{"formula": "aqueous [Sc(C6H5O7)(H2O)4]", "case": "pentagonal bipyramidal, singlet, ligand bound by 1 alcohol O and 2 carboxyl O, protonated at carboxyl O; ligand, in any protonation state: citrate", "xc": "B3LYP-D4/C-PCM with 12 explicit outer waters", "average scandium–alcohol O bond length [Å]": 2.074, "dav(Sc–O_carboxyl) [Å]": 2.184, "average scandium–water bond length [Å]": 2.208, "number of H-bonds donated by the solute to the outer waters": 7, "count of accepted hydrogen bonds from outer-sphere water": 7}